Simulation summary

HSE06 hybrid DFT run on NaCl-type mercuric oxide, at 16 GPa finished: mean density of states in a window of roughly ±0.2 eV centred on E_F = 0.232 states/eV per atom, Fermi velocity averaged over the Fermi surface = 3.533 10⁵ m/s
r2SCAN meta-GGA run on Cu7AuIn (space group Imm2) finished: mean density of states in a window of roughly ±0.2 eV centred on E_F = 0.283 states/eV per atom
r2SCAN meta-GGA run on La3Au2 (space group R-3c) finished: mean density of states in a window of roughly ±0.2 eV centred on E_F = 1.100 states/eV per atom, total energy with respect to the I4/mmm structure = 43.95 meV atom⁻¹
r²SCAN+D3(BJ)-ATM run on Hf2ReS3Se3 (space group Cm), +0.5% biaxial strain in the (001) plane finished: mean density of states in a window of roughly ±0.2 eV centred on E_F = 0.167 states/eV per atom
vdW-DF-C09 run on YSc2Pd3 (space group P4/mmm), -0.8% biaxial strain in the (001) plane finished: mean density of states in a window of roughly ±0.2 eV centred on E_F = 0.683 states/eV per atom
PBEsol+SOC run on Ni5Ag2Sb (space group I4/mmm) finished: mean density of states in a window of roughly ±0.2 eV centred on E_F = 0.720 states/eV per atom
WC run on Mg2Pt2ZnIn (space group P-4m2), at 4 GPa finished: mean density of states in a window of roughly ±0.2 eV centred on E_F = 0.405 states/eV per atom
HSE06 hybrid DFT run on CuSiP2 (space group I-42d), -3.6% uniaxial strain along [100], other dimensions held finished: mean density of states in a window of roughly ±0.2 eV centred on E_F = 0.407 states/eV per atom
r2SCAN meta-GGA run on TaTiNi2 (space group P4/mmm) finished: mean density of states in a window of roughly ±0.2 eV centred on E_F = 1.298 states/eV per atom, Fermi velocity averaged over the Fermi surface = 3.046 10⁵ m/s
r2SCAN meta-GGA run on MgHg2SeTe2 (space group Immm), on the lattice of MgCd2SeTe2 finished: mean density of states in a window of roughly ±0.2 eV centred on E_F = 0.389 states/eV per atom
r2SCAN meta-GGA run on distrontium iridium tetroxide (space group I4/mmm) (remark: doubtful: the cells may be in different spin or electronic states, so their differences needn't come from the stated change) finished: mean density of states in a window of roughly ±0.2 eV centred on E_F = 0.310 states/eV per atom, isotropic shear modulus μ (Hill approximation) = 68.12 GPa, Hill-averaged Young's modulus = 177.3 GPa, elastic stiffness constant C11 = 272.3 GPa, elastic stiffness constant C12 = 125.0 GPa
DFT-LDA run on epsilon-tantalum nitride (space group P-62m) finished: mean density of states in a window of roughly ±0.2 eV centred on E_F = 0.103 states/eV per atom
r2SCAN meta-GGA run on CaCdMg4Cu4 (space group P-1) finished: mean density of states in a window of roughly ±0.2 eV centred on E_F = 0.403 states/eV per atom
MGGAC run on ScIn2S4 (space group R-3m), on the lattice of ScIn2Se4 finished: mean density of states in a window of roughly ±0.2 eV centred on E_F = 0.507 states/eV per atom
r²SCAN+rVV10 run on CrAs2Se6 (space group R3), on the lattice of CrP2Se6 finished: mean density of states in a window of roughly ±0.2 eV centred on E_F = 0.619 states/eV per atom, spin polarization around the Fermi energy = 54.18 %, highest spin magnetic moment among all atomic sites = 2.962 μB
PBEsol+SOC run on NiCoSi (space group P4/nmm), on the lattice of RuCoSi finished: mean density of states in a window of roughly ±0.2 eV centred on E_F = 1.109 states/eV per atom, highest spin magnetic moment among all atomic sites = 0.347 μB, largest absolute orbital contribution to an atom's magnetic moment = 0.024 μB
DFT (PBEsol) run on Rh3Pd (space group Imm2) finished: mean density of states in a window of roughly ±0.2 eV centred on E_F = 1.917 states/eV per atom, Fermi velocity averaged over the Fermi surface = 2.566 10⁵ m/s
SCAN run on BaCa2Pb (space group Cmcm) finished: mean density of states in a window of roughly ±0.2 eV centred on E_F = 0.411 states/eV per atom
DFT (PBEsol) run on RbAg3I6 (space group Cmmm) finished: mean density of states in a window of roughly ±0.2 eV centred on E_F = 0.396 states/eV per atom
HSE06 hybrid DFT run on BaAgCuSb2 (space group P4/nmm) finished: mean density of states in a window of roughly ±0.2 eV centred on E_F = 0.297 states/eV per atom
GAM run on Sc2AlSi2 (space group Immm) finished: mean density of states in a window of roughly ±0.2 eV centred on E_F = 0.427 states/eV per atom
WC run on Sr2Zn3Al (space group P-6m2), +1% biaxial strain in the (11-20) plane finished: mean density of states in a window of roughly ±0.2 eV centred on E_F = 0.644 states/eV per atom
DFT-LDA run on Y4PtAl3 (space group Pmm2) finished: mean density of states in a window of roughly ±0.2 eV centred on E_F = 0.863 states/eV per atom
r²SCAN+SOC run on ZrCd3 (space group Pm-3m) finished: mean density of states in a window of roughly ±0.2 eV centred on E_F = 0.776 states/eV per atom
DFT (PBEsol) run on La2Cu2Au3 (space group C2/m), at 1 GPa finished: mean density of states in a window of roughly ±0.2 eV centred on E_F = 0.600 states/eV per atom
DFT-LDA run on Rh5Au (space group P4/mmm), on the lattice of Rh5Ni finished: mean density of states in a window of roughly ±0.2 eV centred on E_F = 1.179 states/eV per atom
rev-vdW-DF2 run on In2S2Te (space group R3m) finished: mean density of states in a window of roughly ±0.2 eV centred on E_F = 0.281 states/eV per atom
HSE06 hybrid DFT run on fcc tantalum finished: mean density of states in a window of roughly ±0.2 eV centred on E_F = 0.901 states/eV per atom, Fermi velocity averaged over the Fermi surface = 6.714 10⁵ m/s
r2SCAN meta-GGA run on Ta2CoSi2 (space group P4/mbm) finished: mean density of states in a window of roughly ±0.2 eV centred on E_F = 0.723 states/eV per atom, isotropic shear modulus μ (Hill approximation) = 99.28 GPa, Hill-averaged Young's modulus = 259.9 GPa, elastic stiffness constant C11 = 366.3 GPa, elastic stiffness constant C12 = 134.7 GPa, elastic stiffness constant C13 = 196.1 GPa
r2SCAN meta-GGA run on Cs2NaNbOF5 (space group I4mm), +0.5% uniaxial strain along [110] finished: mean density of states in a window of roughly ±0.2 eV centred on E_F = 0.547 states/eV per atom, E_strain = 0.002 meV atom⁻¹, σ_uniaxial (tensile > 0) = 0.233 GPa
MS-PBEl run on La2PdZnSb2O2 (space group P-4m2) finished: mean density of states in a window of roughly ±0.2 eV centred on E_F = 0.253 states/eV per atom
rev-vdW-DF2 run on Ge2MnTe4 (space group R-3m), +0.5% biaxial strain in the (0001) plane finished: mean density of states in a window of roughly ±0.2 eV centred on E_F = 0.540 states/eV per atom, spin polarization around the Fermi energy = 15.13 %, highest spin magnetic moment among all atomic sites = 3.232 μB, ⟨σ_∥⟩ (tension positive) = 0.374 GPa